Sm₃GaS₆ (100) (space group #58) was studied in DFT-r2SCAN, where its E_surf equals 0.76 J/m^2.